{"compound": "Ga6PAs5", "space_group": "C2", "system": "(100) surface, 6.0 Å film", "method": "HSE12", "calculated Eg^dir [eV]": 1.141}